Calculated properties

DFT-LDA run on CaHfO2F2 (R3m) finished: calculated Eg (direct) = 5.599 eV